DFT results

[DFT (r2SCAN)] hexagonal LaAg3Zn2(10-10) surface in P63/mmc, t_film = 3.9 Å: mean distance to the nearest neighbour = 2.739 Å, distance between the film's outermost nuclei = 2.482 Å, shortest distance between two atoms = 2.627 Å
[DFT (r2SCAN)] Ba4BiI5 in Immm, (100) surface, 5.2 Å film: mean distance to the nearest neighbour = 3.366 Å, distance between the film's outermost nuclei = 3.139 Å, shortest distance between two atoms = 3.250 Å
[DFT (r2SCAN)] rhombohedral InGaZnO4(11-20) surface in R3m, t_film = 8.3 Å: mean distance to the nearest neighbour = 1.946 Å, distance between the film's outermost nuclei = 6.828 Å, shortest distance between two atoms = 1.849 Å
[DFT (r2SCAN)] Pt5Cu6Zn in Immm, (001) surface, 17.1 Å film: mean distance to the nearest neighbour = 2.597 Å, distance between the film's outermost nuclei = 15.26 Å, shortest distance between two atoms = 2.553 Å
[DFT (PBEsol)] Y2NiSi2, (001) film, about 9 Å thick (on the ordered crystal's own axes), with La for the outermost Y: mean distance to the nearest neighbour = 2.556 Å, height between the outermost atoms = 7.377 Å, distance from a replaced site to the nearest atom of the rest of the film = 2.926 Å
[r2SCAN+D3(BJ)] stage-2 LiC12, two-dimensional crystal, number of layers: 3: mean distance to the nearest neighbour = 1.495 Å, height between the outermost atoms = 17.65 Å, mean spacing of the layers = 6.971 Å
[DFT (r2SCAN)] trigonal SrAu2AgAl2(11-20) surface in P-3m1, t_film = 8.8 Å: mean distance to the nearest neighbour = 2.707 Å, distance between the film's outermost nuclei = 6.730 Å, shortest distance between two atoms = 2.515 Å
[DFT (r2SCAN)] CsGaBr4 in Pnma, (100) surface, 12.2 Å film: mean distance to the nearest neighbour = 2.558 Å, distance between the film's outermost nuclei = 11.24 Å, shortest distance between two atoms = 2.313 Å
[DFT (r2SCAN)] orthorhombic ordered Cd0.2Hg0.8S0.4Se0.6(100) surface in Imm2, t_film = 4.3 Å: mean distance to the nearest neighbour = 2.533 Å, distance between the film's outermost nuclei = 2.994 Å, shortest distance between two atoms = 2.470 Å
[DFT (r2SCAN)] V3Mo in Cmcm, (110) surface, 4.9 Å film: mean distance to the nearest neighbour = 2.281 Å, distance between the film's outermost nuclei = 3.399 Å, shortest distance between two atoms = 2.233 Å
[DFT (PBEsol)] LaCoPO, (100) film, about 10 Å thick, with Nd for the outermost La: mean distance to the nearest neighbour = 2.188 Å, height between the outermost atoms = 8.094 Å, distance from a replaced site to the nearest atom of the rest of the film = 2.213 Å
[DFT (PBEsol)] trigonal MnFe4Co(11-20) surface in P3m1, t_film = 3.6 Å (remark: doubtful): mean distance to the nearest neighbour = 2.194 Å, distance between the film's outermost nuclei = 2.247 Å, shortest distance between two atoms = 2.132 Å
[HSE06+D3] VTeI in P21/m, sheet, 2 layers: mean distance to the nearest neighbour = 2.695 Å, height between the outermost atoms = 10.39 Å, mean spacing of the layers = 6.860 Å
[DFT (r2SCAN)] cubic ScRu2Bi(110) surface in Fm-3m, t_film = 4.5 Å: mean distance to the nearest neighbour = 2.561 Å, distance between the film's outermost nuclei = 3.178 Å, shortest distance between two atoms = 2.465 Å
[DFT (PBEsol)] Fe2Zr2CSi2 in C2/m, (100) surface, 11.9 Å film: mean distance to the nearest neighbour = 2.077 Å, distance between the film's outermost nuclei = 11.08 Å, shortest distance between two atoms = 1.735 Å
[HSE06+D3] rhombohedral Li2SeI6 in R-3, two-dimensional crystal, 1-layer slab: mean distance to the nearest neighbour = 2.829 Å, height between the outermost atoms = 3.278 Å, lattice constant a = 7.157 Å
[DFT (PBEsol)] hexagonal NiCu3(11-20) surface in P-6m2, t_film = 7.5 Å: mean distance to the nearest neighbour = 2.409 Å, distance between the film's outermost nuclei = 6.117 Å, shortest distance between two atoms = 2.320 Å
[DFT (r2SCAN)] monoclinic ordered Ga0.7Al0.3(110) surface in C2/m, t_film = 3.8 Å: mean distance to the nearest neighbour = 2.631 Å, shortest distance between two atoms = 2.566 Å
[DFT (PBEsol)] Fe2Co2Ge, slab cut parallel to the (0001) plane, roughly 12 angstroms thick, using the ordered phase's crystallographic axes, outermost iron atoms replaced by nickel: mean distance to the nearest neighbour = 2.367 Å, height between the outermost atoms = 11.20 Å, distance from a replaced site to the nearest atom of the rest of the film = 2.359 Å
[DFT (r2SCAN)] monoclinic RhAgTe4(100) surface in P2/m, t_film = 5.1 Å: mean distance to the nearest neighbour = 2.669 Å, distance between the film's outermost nuclei = 2.727 Å, shortest distance between two atoms = 2.632 Å
[hybrid DFT (HSE06)] tetragonal BaAl2Te4(100) surface in P4/nbm, t_film = 12.7 Å: mean distance to the nearest neighbour = 2.762 Å, distance between the film's outermost nuclei = 11.54 Å, shortest distance between two atoms = 2.615 Å
[DFT (r2SCAN)] Sc4S in R-3m, (10-11) surface, 5.8 Å film: mean distance to the nearest neighbour = 2.739 Å
[DFT (r2SCAN)] Ni2CuIn2 in P-3m1, (10-10) surface, 14.3 Å film: mean distance to the nearest neighbour = 2.502 Å, distance between the film's outermost nuclei = 13.22 Å, shortest distance between two atoms = 2.413 Å
[DFT (r2SCAN)] rhombohedral Ge3C(11-20) surface in R-3m, t_film = 3.6 Å: mean distance to the nearest neighbour = 1.987 Å, distance between the film's outermost nuclei = 3.305 Å, shortest distance between two atoms = 1.824 Å